Compound & Symmetry & Case & Method & Remark & Result & experiment \\
\hline
Sc$_3$GaAlN$_5$ (010) & Imm2 & film 4.4 angstroms in thickness & HSE & - & VBM depth below vacuum 4.47 eV & - \\
CuBC$_4$N$_4$ & P$\bar{4}$3m & bromine replacing copper, site fraction 1/4 & HSE & - & calculated width of the largest electronic gap close to E$_F$ 3.307 eV; calculated E$_{LUMO}$ − E$_{HOMO}$ 3.307 eV & - \\
Rb$_4$CuSi$_2$O$_7$ & P$\bar{1}$ & neutral rubidium self-interstitial, 28-atom host supercell & r²SCAN & - & largest displacement magnitude among host-lattice atoms 0.962 Å & - \\
AgAuO$_3$ & Cc & - & DFT-LDA & - & calculated energy gap 0.47 eV & - \\
Fe2NdSi2 & #139 & (101) surface, 7.3 Å thin film & GGA-PBEsol & - & average nearest-neighbor distance ⟨d$_{NN}$⟩ 2.292 Å; vertical distance between the film's topmost and bottommost nuclei 6.478 Å; closest atom–atom distance 2.193 Å & - \\
MoCo3Si5 & P3m1 & (11-20) surface, 5.7 Å film & r²SCAN+rVV10 & - & γ$_{surf}$ 2.43 J/m^2 & - \\
Nb$_2$Rh$_5$Pt$_5$ (100) & C2/m & film 15.6 angstroms in thickness & HISS & - & near-Fermi-level density of states (DOS, window half-width ≈ 0.2 eV) 0.612 states/eV per atom & - \\
Ta3W3S6SbTe5 & Cm & middle pair & r²SCAN+rVV10+SOC & - & near-Fermi-level density of states (DOS, window half-width ≈ 0.4 eV) 0.315 states/eV per atom & - \\
InGa2AsSb2 & Pm & neutral Ga vacancy (site 1 of 4), 24-atom cell, from the pure elements & GGA-PBEsol & - & defect formation enthalpy ΔH$_f$ 1.73 eV & - \\
HfPt$_5$Al & P4/mmm & - & TASK & - & near-Fermi-level density of states (DOS, window half-width ≈ 0.4 eV) 0.298 states/eV per atom & - \\
VSn2 & I4/mcm & (101) surface, 6.2 Å film & r²SCAN & - & work function 4.37 eV & - \\
HfTaNb & I4mm & (100) surface, 6.7 Å film & r²SCAN+SOC & - & work function 3.46 eV & - \\
MnAsS4 & - & neutral S-on-As antisite in a sheet, 36-atom cell & r²SCAN & - & work function 5.68 eV & - \\
Mg$_2$YPd & Cmcm & platinum replacing palladium, site fraction 1/6 & DFT-LDA & doubtful: it includes the strain energy of another functional's geometry & energy of substitution -0.73 eV & - \\
Hg$_3$STe$_2$ (010) & Cmc2$_1$ & film 11.5 angstroms in thickness & GGA-PBEsol & - & electron affinity χ 4.64 eV & - \\
CaB2H8 & P42/m & neutral Ca vacancy, 44-atom cell & r²SCAN & - & total magnetic moment per cell 2 Bohr magnetons; largest local spin magnetic moment μ$_{spin}$ 0.200 Bohr magnetons & - \\
Sb$_2$Se$_2$Te & R3m & silicon replacing tellurium, 25% Si doping & HSE06+D3(BJ) & doubtful: the run may have ended in a false, metastable or unconverged electronic or spin state & calculated E$_{LUMO}$ − E$_{HOMO}$ 0.000 eV & - \\
BaSnZnSb$_2$ & Cc & - & optPBE-vdW & - & near-Fermi-level density of states (DOS, window half-width ≈ 0.4 eV) 0.146 states/eV per atom & - \\
GeTe2 & C2/c & (001) surface, 11.5 Å film & HSE & - & calculated energy gap 1.17 eV & GeTe2 (phase not stated): optical gap = 0.84 eV (film, annealed at 80 °C, partly crystallised, Tauc plot) \\
AuIn$_8$ (100) & I4/mmm & film 9.8 angstroms in thickness & r²SCAN & - & near-Fermi-level density of states (DOS, window half-width ≈ 0.2 eV) 0.354 states/eV per atom & - \\
Ca$_5$Sn$_2$Sb & Fmmm & indium replacing tin, site fraction 1/8 & DFT-LDA & doubtful: it includes the strain energy of another functional's geometry & energy of substitution 0.73 eV & - \\
Co$_2$Te$_2$ClBr & Pmm2 & neutral tellurium-on-cobalt antisite defect (next to 2 Br and 4 Te), 24-atom host supercell & DFT-LDA & - & largest local spin magnetic moment μ$_{spin}$ 0.001 Bohr magnetons & - \\
Ca$_3$Zn$_2$Cd$_2$ & Immm & - & BEEF-vdW & - & volume per atom 27.5 Å3/atom & - \\
K$_2$SnSe$_3$ & P$\bar{1}$ & neutral potassium vacancy (6-fold site), 36-atom supercell, elemental reference states & r²SCAN & - & defect formation enthalpy ΔH$_f$ 3.83 eV & - \\